First-principles data

| Compound | Case | Functional | Remark | ¹⁷O quadrupolar coupling constant C_Q [MHz] | η_Q |
|---|---|---|---|---|---|
| reduced-density amorphous InGaZnO4 (ρ = 5.24 g cm⁻³) | O atom (bonded to 1 In, 1 Ga and 1 Zn; 2.88 Å from the defect) at an O vacancy (charge 0; the missing O was bonded to 2 Ga and 1 Zn; nearest metals Zn at 1.5 Å, Ga at 1.5 Å, Ga at 2.6 Å, In at 3.3 Å and In at 3.8 Å) | r²SCAN | such values missed their lab check; a learned potential made the glass; includes a lasting rearrangement of the glass | 5.57 | 0.54 |